{"compound": "In5P2As3", "space_group": "Imm2", "method": "GFN1-xTB (tight binding)", "minimum optical phonon frequency ω_min at the Γ point (imaginary modes negative) [1/cm]": 14.23}
{"compound": "In4PAs2Sb", "space_group": "Cm, no. 8", "method": "GGA-PBEsol", "minimum optical phonon frequency ω_min at the Γ point (imaginary modes negative) [1/cm]": 35.88}
{"compound": "WSeTe", "system": "2D form", "method": "optB88-vdW", "minimum optical phonon frequency ω_min at the Γ point (imaginary modes negative) [1/cm]": 134.1}
{"compound": "Ag3Cu4Al3", "space_group": "P3m1", "method": "EAM (force field)", "minimum optical phonon frequency ω_min at the Γ point (imaginary modes negative) [1/cm]": 26.00}
{"compound": "ReO3-type WO3", "system": "-3% uniaxial strain along [111]", "method": "GGA-PBE", "minimum optical phonon frequency ω_min at the Γ point (imaginary modes negative) [1/cm]": -300.7}
{"compound": "WMoSe4", "space_group": "P-6m2, no. 187", "system": "-2.25% uniaxial strain along [0001]", "method": "optB88-vdW", "minimum optical phonon frequency ω_min at the Γ point (imaginary modes negative) [1/cm]": 24.54}
{"compound": "Ti5Nb2NiSi8", "space_group": "Pm, no. 6", "method": "PET-OMat-S (machine-learned potential)", "minimum optical phonon frequency ω_min at the Γ point (imaginary modes negative) [1/cm]": 57.71}
{"compound": "SnPbGe2", "space_group": "P-4m2, no. 115", "method": "GGA-PBEsol", "minimum optical phonon frequency ω_min at the Γ point (imaginary modes negative) [1/cm]": 31.97}